Computed values

Compound  Space group  System  Method  Remark  Result
dissociative attachment of an electron to an isolated In(O$_{2}$CH) molecule yielding O$_{2}$CH⁻ and atomic In  -  -  CCSD(T)//ωB97X-D3(BJ)  not checked against measurements  thermodynamic threshold (T = 0 K) 1.03 eV
polar orthorhombic (Pca21) Hf0.5Zr0.5O2 with Sc on 18.8% of the cation sites and compensating vacancies on 4.69% of the O sites  -  stress-free, one quasi-random Hf13Zr13Sc6O61 cell, single domain, axis 1 the long one and 3 along the polarization as counted from fluorite  r2SCAN+rVV10  not checked against measurements; the polar phase is strongly distorted; a more distorted form of the stress-free polar phase is lower; uncertain, as one strain is very soft; functionals disagree widely  piezoelectric charge constant d33 0.3 pm/V
4H-silicon carbide  P6$_{3}$mc, No. 186  Ge replacing C, Wyckoff 2b site, 4-fold coordinated by Si, mean neighbour distance 1.88 Å  DFT-HSE06  a charge may not be stable  highest stable charge state 2 e
single Bi atom on freestanding pristine monolayer 1T-HfSe$_{2}$  -  -  r2SCAN+rVV10  not checked against measurements; may not be converged; assumes that the spin changes freely  barrier to cross the sheet from its landing position 3.27 eV
copper dialuminide  I4/mcm, No. 140  off-stoichiometric, +0.2 at.% Al  r2SCAN + transition-state theory with r2SCAN vibrations  this method missed its lab check on diffusion in compounds; a lower path may exist  Arrhenius activation energy of the c-axis mass-transport diffusion coefficient of Cu (not the tracer coefficient) at 300 °C 1.26 eV; log10 of the mass-transport (non-tracer) diffusion coefficient of Cu along the c axis in cm²/s at 100 °C -19.4; log10 of the mass-transport (non-tracer) diffusion coefficient of Cu along the c axis in cm²/s at 300 °C -13.5; log10 of the mass-transport (non-tracer) diffusion coefficient of Cu along the c axis in cm²/s at 400 °C -11.9; D$_{0}$,c(Cu), net-transport diffusivity, not tracer 0.004 cm²/s; activation volume of the non-tracer, net-transport diffusivity of Cu in the [001] direction 0.34 atomic volumes
hafnium orthosilicate  I4$_{1}$/amd, No. 141  Sb replacing Si  DFT-r2SCAN  -  net atomic charge of Sb from Bader analysis, defect charge state +1 2.96 e; net atomic charge of Sb from Bader analysis, defect charge state 0 2.42 e; net atomic charge of Sb from Bader analysis, defect charge state -1 1.98 e
the reaction N2H4* → NH2NH* + H* on Mo(110) precovered with 8.9 Cl per nm²  -  1.12 nm² cell  rev-vdW-DF2  this method missed its lab check on clean surfaces' barriers; the layer rearranges into a higher form than its reference, and a lower one may exist; the barrier may be too high, as the path starts above the reactants' lowest state  activation barrier relative to the adsorbed reactant 1.00 eV; reverse reaction barrier with respect to separately adsorbed products 1.51 eV
gaseous RhH(PF3)  -  name: hydrido(trifluorophosphine)rhodium  ωB97M-V//ωB97X-D3(BJ)  -  Rh 4d AO contribution to the ionized MO (vertical ionization) 80 %; Rh 5s AO contribution to the ionized MO (vertical ionization) 10 %; r$_{rms}$ of the orbital vacated on vertical ionisation 1.3 Å
wurtzite-type Al$_{0.75}$Sc$_{0.25}$N doped with magnesium on 2.08% of the cation sites and oxygen on 2.08% of the anion sites  -  0 GPa, Al$_{35}$Sc$_{12}$MgN$_{47}$O quasirandom supercell, single configuration, one polar domain  DFT (LDA)  not checked against measurements  33 component of the piezoelectric stress tensor e 2.55 C/m2; 31 component of the piezoelectric stress tensor e -0.80 C/m2; 15 component of the piezoelectric stress tensor e -0.31 C/m2; piezoelectric modulus e$_{31}$,f of a laterally clamped film -2.36 C/m2
alpha-quartz SiO2  P3221  F on O's site next to interstitial F, charge -1, spin 1/2, about C1 symmetry, nucleus: O with 2 Si at 1.60 to 1.63 Å, 1.63 Å from the atom with the most spin  r2SCAN on HSE06 geometries  this charge is never the stable one; in a test radical the isotropic part was over 25% off the all-electron value  ¹⁷O A$_{iso}$ -45.0 MHz; A$_{dip}$(¹⁷O) (A∥ = A$_{iso}$ + 2A_dip) -4.39 MHz
RuAl(110) (clean surface)  -  surface Ru atom (bonded to 6 Al and 4 Ru, and to O of the adsorbate; 0.1 Å above the adsorbate-free surface's top heavy atom) beside intact adsorbed CO2, coverage 1.00 × 10¹⁴ cm⁻²  PBEsol ΔSCF on r2SCAN+rVV10 geometries  its lab check passed, but had no case like this; its calibration, in a metal, may not carry over  binding energy E$_{b}$ of the ruthenium 3d5/2 level with respect to the Fermi energy after calibration to one experimental line 278.88 eV
coordination change in water from six-coordinate octahedral [GeF$_{2}$(OH)$_{2}$(H$_{2}$O)$_{2}$] to five-coordinate trigonal bipyramidal [GeF$_{2}$(OH)$_{2}$(H$_{2}$O)] (both in the singlet state)  -  mass-balanced with liquid-phase water  LC-ωPBE-D3(BJ)/SMD//B3LYP-D4 with no outer waters  not checked against measurements  ΔG°(25 °C) -22.3 kJ mol⁻¹
(110) boundary between ferroelectric domains with polarizations 180° apart in tetragonal BaTiO$_{3}$  -  ε$_{11}$ = ε$_{22}$ = -2.5%, P ∥ x$_{3}$  r2SCAN+rVV10  -  mean Ba bond length inside a domain 2.827 Å; mean Ti bond length inside a domain 1.920 Å; mean Ba bond length at the domain wall 2.826 Å; mean Ti bond length at the domain wall 2.002 Å; Ba mean bond length (moving domain wall, transition state) 2.825 Å; Ti mean bond length (moving domain wall, transition state) 1.948 Å
reaction 6 Al(CH3CH(CH2)CH3)3(g) + Ru(tmm)(CO)3(g) → RuAl6(s) + 7 CH3CH(CH3)CH3(g) + 12 CH3C(CH2)CH3(g) + 3 CO(g) + H2(g)  -  tmm: trimethylenemethane  r2SCAN+rVV10//rev-vdW-DF2  this method missed its lab check, putting depositions too far uphill  reaction energy from total electronic energies 2.17 eV; reaction free energy at 200 °C with each gas at 1 bar -10.26 eV; reaction free energy at 300 °C with each gas at 1 bar -12.65 eV; reaction free energy at 400 °C with each gas at 1 bar -15.01 eV
1L-MoSe$_{2}$ on 1L-WSe$_{2}$ (antiparallel, AbA CbC)  -  registry given bottom first, anions in caps, strained to a shared lattice constant a, symmetric dual-gate FET doping, electronic T = 300 K, frozen ions  rev-vdW-DF2 with spin-orbit coupling  not checked against measurements  electronic free energy relative to AbA BaB stacking with 3×10¹³ electrons per cm² 26.28 meV per unit cell
In$_{2}$O$_{3}$ with an amorphous structure  -  O atom (bonded to 3 In; 3.55 Å from the defect) at interstitial H (charge +1; as a hydroxyl; nearest metals In at 2.7 Å, In at 2.7 Å, In at 2.8 Å, In at 3.1 Å and In at 3.3 Å)  DFT-r2SCAN  not checked against measurements; a learned potential made the glass; includes a lasting rearrangement of the glass; without the cell's charged background, about 0.2 eV higher per unit of positive charge; with the core hole its sign may differ  initial-state O 1s binding energy relative to the average for oxygen in the defect-free film -0.41 eV; initial-state O 1s core-level binding energy shift relative to the same atom in the defect-free structure -0.01 eV